First-principles data

According to B2GP-PLYP-D3(BJ)//ωB97X-D3(BJ), the gas-phase ion-pair formation e⁻ + SiMe3(hfac) → SiMe2(hfac)⁺ + CH3⁻ + e⁻ (hfac: hexafluoroacetylacetonato) (remark: not checked against measurements) has a thermochemical threshold at 0 K of 8.57 eV.
At the r2SCAN level, an In atom (bonded to 4 O; 3.02 Å from the defect) at interstitial H (charge +1; as a hydroxyl; nearest metals In at 2.5 Å, Zn at 2.5 Å, In at 2.6 Å, In at 2.8 Å and In at 3.0 Å) in a-InGaZnO (In:Ga:Zn = 4:1:1) (remark: such values missed their lab check, which had only other elements; a learned potential made the glass; the sign means little, as η is near 1) shows a ¹¹⁵In nuclear quadrupole coupling constant (C_Q) of -182 MHz and a quadrupole asymmetry parameter η of 0.92.
According to r²SCAN (VASP), Zn on Au's site at the coherent twin boundary on (111) in Au (Fm-3m) has a net atomic charge of Zn from Bader analysis, site nearest the fault plane of 0.7 e, a distance from Zn on the site closest to the fault plane to its nearest Au neighbor of 2.875 angstrom, a distance of the Zn atom from its nominal position when occupying the site nearest the fault plane of 0.00 angstrom, a Bader charge on Zn in the bulk-like region far from the fault of 0.7 e, a distance from Zn to its nearest Au neighbor in the bulk-like region far from the fault of 2.870 angstrom and a distance of the Zn atom from its ideal site in the bulk-like region far from the fault of 0.00 angstrom.
At the DD-RSH-CAM level, B on O's site in rhombohedral LaAlO3 (R-3c) shows a nearest-neighbour B–O distance, charge state +5 of 1.35 angstrom, a displacement of B from the lattice site in charge state +5 of 2.61 angstrom, a nearest-neighbour B–O distance, charge state +3 of 1.38 angstrom, a displacement of B from the lattice site in charge state +3 of 0.82 angstrom, a nearest-neighbour B–O distance, charge state +2 of 1.46 angstrom and a displacement of B from the lattice site in charge state +2 of 0.77 angstrom.
At the rev-vdW-DF2 level, a bilayer of α-In2Se3-type In2Te3 (fourfold side down) in AbBcA CaAbC stacking (sites lettered from the bottom, anions in capitals) (remark: not checked against measurements; rough, as the gap is nearly or fully closed; a layer's own planes slip at some shifts, so it may keep its form only by symmetry; sensitive to the choice of valence shells) shows an energy above the AbBcA BcCaB stacking of 23.09 meV per unit cell and a spacing of the atomic planes bounding the van der Waals gap of 3.217 angstrom.
At the harmonic transition-state theory on rev-vdW-DF2 level, BH₂N(C(CH₃)(NCH₃))(CH₃)* → Me-amd* + BH₂* on the Cu(111) surface (Me-amd: N,N'-dimethylacetamidinate) (remark: this method missed its lab check on barriers; a lower, chelated state may have been missed) shows a log10(k1/s⁻¹), forward step, T = 200 °C of 2.0, a log10(k1/s⁻¹), forward step, T = 300 °C of 4.1 and a log10(k1/s⁻¹), forward step, T = 400 °C of 5.5.
At the HSE06 level, the point defect Sb(La) in A-lanthanum sesquioxide (charge -1, spin 1/2, about Cs symmetry, nucleus: La with 7 O at 2.33 to 2.79 Å, 3.93 Å from the atom with the most spin) (remark: this charge is never the stable one) shows an integrated spin magnetization in the atom's Voronoi volume of 0.004 electrons, an atomic p spin population ρp (PAW sphere) of 0.001 electrons, a d-orbital spin population in the atom's PAW sphere of 0.003 electrons and a f component of the site's PAW-sphere spin magnetisation of 0.001 electrons.
According to r2SCAN, diffusion of the pair of substitutional S and a vacancy on Ir sites in bulk CsCl-type IrAl (remark: not checked against measurements) has a migration activation energy of 4.65 eV.